DFT results

With HSE06 + SOC, we obtain for the In<sub>0.3125</sub>Al<sub>0.6875</sub>As<sub>0.6875</sub>Sb<sub>0.3125</sub>/InP interface, (110) orientation, at the in-plane lattice constant of InP an electron barrier from the first layer into the second of -0.588 eV, a hole barrier from the first layer into the second of 0.515 eV, a computed first layer's gap of 1.46 eV and a computed second layer's gap of 1.38 eV.

Calculations on the GaAs/AlP<sub>0.6875</sub>As<sub>0.3125</sub> interface, (001) orientation, at the in-plane lattice constant of GaP<sub>0.75</sub>Sb<sub>0.25</sub> with HSE06 + SOC yield an electron barrier from the first layer into the second of -0.285 eV, a hole barrier from the first layer into the second of 0.891 eV, a computed first layer's gap of 1.36 eV and a computed second layer's gap of 1.96 eV.

Calculations on the Sn<sub>0.0625</sub>Si<sub>0.9375</sub>/Ge<sub>0.40625</sub>Si<sub>0.59375</sub> interface, (001) orientation, at the in-plane lattice constant of Si with HSE06 + SOC yield an electron barrier from the first layer into the second of 0.159 eV, a hole barrier from the first layer into the second of -0.174 eV, a computed first layer's gap of 0.846 eV and a computed second layer's gap of 0.831 eV.

Calculations on the InP/InP<sub>0.9375</sub>As<sub>0.0625</sub> interface, (001) orientation, at the in-plane lattice constant of InP with HSE06 + SOC yield an electron barrier from the first layer into the second of -0.0274 eV, a hole barrier from the first layer into the second of -0.0474 eV, a computed first layer's gap of 1.38 eV and a computed second layer's gap of 1.31 eV.